rutile SnO2 (P42/mnm), Hg on Sn's site, in its lowest form at each charge
functional: DD-r2SCAN
remark: the supercell may bias an open shell's anisotropy; not checked against measurements
P_min (q = +1, E_F at VBM), lowest principal value of the elastic dipole tensor P_ij (P > 0 for expansion): -4.6 eV
P_2 (principal elastic dipole components ordered P_1 ≤ P_2 ≤ P_3, positive = expansive), q = +1, E_F = E_VBM: 2.1 eV
P_1 in the +1 charge state for E_F = E_v (elastic dipole principal values ordered P_1 ≥ P_2 ≥ P_3, positive for dilatation of the crystal): 9.1 eV

niobium carbide (Fm-3m), La_Nb defect
functional: optB86b-vdW on r2SCAN geometries
remark: not checked against measurements; may not be converged with the cell's size
solution energy of La relative to bulk La and bulk Nb: 3.91 eV

tellurantimony (antimony telluride), Nb_Sb defect, atoms exchanged with reservoirs of the pure elements
functional: HSE06
remark: an unsure finite-size correction; a hybrid suits this metal reservoir poorly; not checked against measurements
E_form (E_F at midgap): -0.47 eV
energetically most favorable charge state, Fermi level halfway between VBM and CBM: 0.00 e
E_form at the VBM (q = +2): -0.62 eV
E_form at the VBM (q = +1): -0.58 eV
E_form at the VBM (q = 0): -0.47 eV

amorphous oxide with a metal composition of In:Ga:Zn = 1:4:1, O atom (bonded to 1 In and 3 Ga; to 1 In and 2 Ga without the defect; 2.36 Å from the defect) at an O vacancy (charge +2; the missing O was bonded to 3 In and 1 Ga; nearest metals In at 2.4 Å, In at 2.5 Å, In at 2.5 Å, Ga at 2.5 Å and Ga at 3.2 Å)
functional: LAK on r2SCAN geometries
remark: such values missed their lab check; a learned potential made the glass; includes a lasting rearrangement of the glass
C_Q (e²qQ/h) of ¹⁷O: 2.21 MHz

all-amorphous Al2O3-on-InGa3Zn2O8 stack, O atom (bonded to 3 Al at 1.77 to 2.01 Å; 4.1 Å from the defect's centre; 4.1 Å into the amorphous Al2O3 from the other interface) at an O vacancy (charge +2; 5.2 Å into the amorphous Al2O3 from the interface) in a stack
functional: r2SCAN ΔSCF on HSE06 geometries
remark: atoms' shifts narrowly missed their lab check; one small model of the interface
oxygen 1s binding energy minus its average over the interior of the amorphous Al2O3 lacking the defect: 0.48 eV

bare Ni(111), ordered monolayer of the sulfonic acid C4H10O3S (R-SO3H → RSO3* + ½ H2, R = butyl), 4.81 molecules per nm², 1 per cell
functional: r2SCAN+rVV10 on rev-vdW-DF2 geometries
remark: this kind of calculation missed its lab check; such changes were mostly too negative
work function shift ΔΦ on coating: -0.51 eV

loss of one H atom from adsorbed (CH3)2NNH2 to the Mo(110) surface, leaving CH3N(CH2)NH2* and H*, at an oxygen precoverage of 10.7 atoms per nm², cell cross-section 1.12 nm^2
functional: rev-vdW-DF2
remark: this method missed its lab check on clean surfaces' barriers; the layer has a lower arrangement that the search missed; the barrier may be too high, as the path starts above the reactants' lowest state; the layer rearranges into a higher form than its reference, and a lower one may exist; any barrier to entering the layer is left out
E_a,app (from the gas-phase reactant): -0.37 eV

HfSiO4 (I41/amd), Co on Hf's site, net spin 3 μB at charge -2 and 2 μB at charge -3
functional: HSE06
remark: such barriers missed their lab check, and real ones can be far lower
classical barrier for electron capture at charge state -2 (configuration-coordinate diagram): 0.22 eV

reaction Ti(N(CH3)2)2Cl2* → Ti(N(CH3)2)Cl2* + N(CH3)2* on Al-terminated γ-TiAl(110) precovered with 7.3 Cl per nm², cell cross-section 1.37 nm^2
functional: r2SCAN+rVV10//rev-vdW-DF2
remark: the same calculation in rev-vdW-DF2 missed its lab check on clean surfaces' barriers; the layer has a lower arrangement that the search missed; the surface itself rearranges; counts from the reactant's rearranged layer; the top may be too high, as its layer is in a higher form than the reactant's; the search may have missed a lower arrangement of the layer; may include a further rebuilding of the surface; the layer is metastable; the slab's lower magnetic state isn't used; it binds differently on the clean surface
TS energy shift, covered minus clean surface, gas-referenced: 1.67 eV

diamond cubic silicon (Fd-3m), C_Si–C_Si center, total spin moment of 0 μB in the 0 charge state and 1 μB in the -1 charge state
functional: HSE06
remark: the spin is unsure; may be a broken-symmetry spin state; the pair isn't bound at some charges; such energies were too low in their lab check
vertical luminescence energy for conduction-band electron capture, initial defect charge 0: 0.51 eV
Franck-Condon photoionization energy for electron release from charge -1: 0.68 eV
vertical emission energy for radiative capture of a hole by the defect in charge state -1: 0.46 eV
E_abs for hole photoemission to the valence band from q = 0 (vertical): 0.63 eV

the gas-phase protolysis Rh(C2H4)2Cp + CH3CH2OH → Rh(CH3CH2O)(C2H4)2 + CpH
functional: PBE0-D3(BJ)//ωB97X-D3(BJ)
remark: the same calculation in ωB97M-V missed its lab check on activation energies; the saddle lies below the separated products
enthalpy of the singlet transition state relative to the separated reactants at 298 K: 122.0 kJ mol⁻¹

cyclo[C(CHC)CH(O)CHCHCH](ads) + O(ads) → cyclo[C(CHC)CH(O)CHCCH](ads) + OH(ads) on Rh(100)
functional: harmonic transition-state theory on RPBE//rev-vdW-DF2
200 °C forward rate constant per site at unit coverages, log10(k/s⁻¹): -1.5
300 °C forward rate constant per site at unit coverages, log10(k/s⁻¹): 0.9
400 °C forward rate constant per site at unit coverages, log10(k/s⁻¹): 2.7
log10(k_rev/s⁻¹) at 300 °C, per site at unit coverages: 5.0

one Rb interstitial in porous carbon-doped oxide (SiCOH) with a methyl-to-Si ratio of 2/3, cell average, taking the minimum-energy configuration from each cell
functional: r2SCAN
remark: not checked against measurements; the glass is a bond-switching model; charge or spin leaves the guest in some cells
E(+/0) - E_VBM: 5.35 eV

regular Si-O bond near the interface of HfSiO4 on Si(001), 0.1 Å into the Si from interface 1, the upper (001) face of Si against HfSiO4, total charge 0, reaction: among the atoms of Si-O + H2O, a step that breaks O-H and forms Si-O and O-H
functional: RPBE
remark: one path at one site in one model; a more direct path may be much lower; not checked against measurements
E_a (forward): 1.67 eV
reverse activation energy: 0.58 eV

the second transition state in the aqueous cleavage of the Si-C bond of Si(OH)3-CH3 (a cluster model of a low-k organosilicate) by HF2⁻, 6 further explicit waters, etchant at 1 mol/L, associative path; at this point: Si-C breaks and H transfer
functional: B3LYP-D4/C-PCM
distance between the central Si and the leaving C: 2.173 Å
abs(ν_imag): 1107 cm-1

SiO2 on biaxially strained Si0.75Ge0.25(110) (in-plane lattice constant of Si), Si dangling bond (backed by three Si, a centre of the Pb family) with added Cl near the interface, 1.0 Å deep in Si0.75Ge0.25, measured from interface 1
functional: r2SCAN
remark: one site in one model; the site was built around H, so may be tight; a lower structure may be missing; not checked against measurements
energy of reaction for passivation, with the atomic chemical potential fixed by Cl2 molecules and E_F at the centre of the Si0.75Ge0.25 band gap (negative if energy is released): -2.58 eV
HCl-based passivation reaction energy with 1/2 H2 by-product (negative if exothermic), Fermi energy at mid-gap of Si0.75Ge0.25: -1.61 eV

monoclinic zirconia, Sc_Zr–H_i center, charge -1, spin 1/2, about C1 symmetry, nucleus: Sc with 7 O at 2.09 to 2.23 Å and 1 H at 2.27 Å, part of the defect, 4.18 Å from the atom with the most spin
functional: HSE06
remark: this charge is never the stable one
local spin population from Voronoi analysis: 0.005 electrons
d-orbital spin population in the atom's PAW sphere: 0.005 electrons

interstitial Y in amorphous SiOCN containing 11% H, total cell charge 0, mean over cells of the lowest-energy site
functional: r2SCAN
remark: the glass is a bond-switching model; charge or spin leaves the guest in some cells
Q_B(Y): 2.06 e
total spin moment of the cell: 1 Bohr magnetons

aqueous half-reaction [Cu(NH3)3(H2O)3]³⁺ + e⁻ ⇌ [Cu(NH3)3(H2O)2]²⁺ + H2O
functional: ωB97M-V/SMD//B3LYP-D4 with 12 explicit outer waters
remark: the method's mean absolute error on like measurements is 0.19 V
standard reduction potential vs. SHE: 2.39 V

hydroxylated α-cristobalite SiO2(101) (single silanols, 4.9 OH/nm²), reaction O-InMe2* + OH → O-InMe(OH)* + Me (ligand's substitution by a radical; following O-H* + InMe3 → O-InMe2* + CH4; the grafted In is bonded to one O and one OH of the surface), slab area 1.63 nm² per cell
functional: HSE06-D3(BJ)//r2SCAN+rVV10 with a ωB97M-V cluster correction
remark: not checked against measurements; an electron probably moves, or a bond changes, on adsorption; the surface has already gained unpaired spins
ΔE_ads of the pre-reaction complex (negative when bound): -1.32 eV

InSb:Mg (F-43m, N_Mg = 9.0×10²⁰ cm⁻³, 6.25% of In sites), periodic impurity array (q = 0), undoped r2SCAN+rVV10 latt. params., w/o SOC
functional: TASK on r2SCAN geometries
remark: the same calculation in HSE06 missed its lab check
computed bandgap shift of the undoped host with the same number of holes and a uniform compensating background: 0.007 eV
blue shift of the absorption edge of the undoped host at the same hole concentration in jellium: 0.629 eV
optical effective mass of the undoped host with the same number of holes in a jellium background: 0.390 mₑ
unscreened plasmon energy of the undoped host at matched hole density in a homogeneous neutralizing background: 1.79 eV

amorphous oxide with a metal composition of In:Ga:Zn = 3:2:1, O atom (of a hydroxyl; neighbours Zn at 1.93 Å (which has 4 O), Zn at 1.94 Å (4 O); H at 0.983 Å; 0.98 Å from the defect) at interstitial H (charge +1; as a hydroxyl; nearest metals Zn at 2.4 Å, Ga at 2.5 Å, Zn at 2.5 Å, In at 2.9 Å and In at 3.1 Å)
functional: r2SCAN with a full core hole
remark: such values missed their lab check; a learned potential made the glass
shift in the O K-edge absorption threshold with respect to the same atom without the defect: 1.27 eV
O K-edge XAS centroid shift vs. the same atom in the defect-free structure: 0.88 eV

(0001) surface of GaN, hydrogen-terminated away from the reaction site, reaction N2H4(g) + C2H5* → N2H3* + C2H6(g) (exchange with a surface group; the molecule's H atom bonds to the surface group's C atom, and the rest of the molecule stays on the surface) at a surface Ga atom, θ_H = 0.75 ML, neighbouring Ga site occupied by H, cell area 1.05 nm²
functional: r2SCAN+rVV10
remark: not checked against measurements; the barrier may be largely the molecule's release from another site
activation energy with respect to the adsorbed reactant: 1.50 eV
TS energy vs. separated reactants: -0.46 eV
reverse reaction barrier relative to the adsorbed product state: 0.28 eV

hexagonal boron nitride, Be_B defect, at the measured lattice, charge 0, spin 1/2, about C2v symmetry, nucleus: N with 3 B at 1.44 to 1.47 Å, 4.45 Å from the atom with the most spin
functional: r2SCAN on HSE06 geometries
local spin population from Voronoi analysis: 0.089 electrons